Computed values

Formula; Space group; Functional; Result
PtAg2Zn3; Cmmm; r2SCAN meta-GGA; resistivity times mean free path along worst axis 10.5 ×10⁻¹⁶ Ω m²
Ta3ZrMg4N8; R-3m, No. 166; r2SCAN meta-GGA; resistivity times mean free path along worst axis 39.7 ×10⁻¹⁶ Ω m²
Pt3Pd2Ni3; C2/m, No. 12; r2SCAN meta-GGA; "resistivity times mean free path along worst axis 11.7 ×10⁻¹⁶ Ω m²; spin polarisation of current 36 %"
NiZr4C3; P63/mmc, No. 194; r2SCAN meta-GGA; resistivity times mean free path along worst axis 61.1 ×10⁻¹⁶ Ω m²
sylvanite (AuAgTe4); -; r2SCAN+rVV10; resistivity times mean free path along worst axis 643 ×10⁻¹⁶ Ω m²
Ga2PtIrCo2Mn2; P-4m2, No. 115; r2SCAN meta-GGA; "resistivity times mean free path along worst axis 16.6 ×10⁻¹⁶ Ω m²; spin polarisation of current 68 %"
CaPdAl; Imma; r2SCAN meta-GGA; resistivity times mean free path along worst axis 20.8 ×10⁻¹⁶ Ω m²
Ga3MgSr2Ge4; P-4m2, No. 115; r2SCAN meta-GGA; resistivity times mean free path along worst axis 107 ×10⁻¹⁶ Ω m²
PtIr3Sr2Sb4; P-4m2, No. 115; r2SCAN meta-GGA; resistivity times mean free path along worst axis 62.6 ×10⁻¹⁶ Ω m²
Co8Nb3Hf; R3m, No. 160; r2SCAN meta-GGA; "resistivity times mean free path along worst axis 20.7 ×10⁻¹⁶ Ω m²; spin polarisation of current 22 %"
LaNiZr2N4; Cmcm; r2SCAN meta-GGA; "resistivity times mean free path along worst axis 91.0 ×10⁻¹⁶ Ω m²; spin polarisation of current -83 %"
C36 Co2Ta; P63/mmc, No. 194; r2SCAN meta-GGA; "resistivity times mean free path along worst axis 16.6 ×10⁻¹⁶ Ω m²; spin polarisation of current 25 %"
Al5PtLa; P4/mmm, No. 123; r2SCAN meta-GGA; resistivity times mean free path along worst axis 24.9 ×10⁻¹⁶ Ω m²
La2NF2; P-3m1, No. 164; r2SCAN+rVV10; resistivity times mean free path along worst axis 120 ×10⁻¹⁶ Ω m²
Ga3ZnLa3; C2/m, No. 12; r2SCAN meta-GGA; "resistivity times mean free path along worst axis 44.6 ×10⁻¹⁶ Ω m²; spin polarisation of current 6 %"
PtCo5; Amm2, No. 38; r2SCAN meta-GGA; "resistivity times mean free path along worst axis 11.9 ×10⁻¹⁶ Ω m²; spin polarisation of current 60 %"
Al3RhNi2; P4/mmm, No. 123; r2SCAN meta-GGA; resistivity times mean free path along worst axis 10.5 ×10⁻¹⁶ Ω m²
Al2CoFe; Pmma, No. 51; r2SCAN meta-GGA; resistivity times mean free path along worst axis 25.2 ×10⁻¹⁶ Ω m²
La6SiBi2Te3; C2/m, No. 12; r2SCAN+rVV10; resistivity times mean free path along worst axis 33.2 ×10⁻¹⁶ Ω m²
U2Rh2Sn; P4/mbm; r2SCAN meta-GGA; resistivity times mean free path along worst axis 35.8 ×10⁻¹⁶ Ω m²
Ti3SiCN; P-3m1, No. 164; r2SCAN meta-GGA; resistivity times mean free path along worst axis 41.5 ×10⁻¹⁶ Ω m²
In3CuLa3; C2/m, No. 12; r2SCAN meta-GGA; resistivity times mean free path along worst axis 62.0 ×10⁻¹⁶ Ω m²
In4Ni2CaSr; Amm2, No. 38; r2SCAN meta-GGA; resistivity times mean free path along worst axis 24.3 ×10⁻¹⁶ Ω m²
Zn4Cu7Ir; P-1, No. 2; r2SCAN meta-GGA; resistivity times mean free path along worst axis 19.4 ×10⁻¹⁶ Ω m²